DFT results

Crystal	Space group	Method	Modulus of rigidity (G) [GPa]	Young's modulus E [GPa]
Ta6B4C5	#12	r2SCAN meta-GGA	196	488